First-principles data

At the optB88-vdW level, rhombohedral manganese disulfide (MnS$_2$) (space group #166) shows a magnetic moment per atom of 0.99 μB/atom.
According to DFT-HSE06, orthorhombic TiVSn$_2$O$_8$ (space group #71) has a magnetic moment per atom of 0.08 μB/atom.
In the lab, CoMnO3 (R-3) shows a saturation moment per atom of 0.14 μB (ilmenite, approximate, per formula unit). At the DFT-r2SCAN level, ilmenite CoMnO$_3$ shows a magnetic moment per atom of 0.00 μB/atom.
According to DFT-PBEsol, monoclinic Ti$_3$Co$_6$NiPt$_2$ (space group #12) has a magnetic moment per atom of 0.38 μB/atom.